DFT results

| compound | space group | theory | remark | result |
|---|---|---|---|---|
| Cd3HgZn2TeSe5 | Cm | DFT-r2SCAN | - | harmonic average of the effective mass of holes over crystal directions 0.197 m₀; highest Γ-point phonon frequency of the simulation cell 207.6 cm⁻¹; excess enthalpy over a mechanical mixture of Cm Cd3HgZn2Te6 and Cm Cd3HgZn2Se6 7.771 meV/atom |
| AgGaSeTe | I212121, #24 | DSH | - | theoretical energy gap 1.60 eV |
| BaAs2Bi | C2/m, #12 | DFT-r2SCAN | without LO-TO splitting | highest Γ-point phonon frequency 230 cm⁻¹ |
| Cd2SnSiP4 | I-42m | DFT-r2SCAN | without LO-TO splitting | highest Γ-point phonon frequency 473 cm⁻¹ |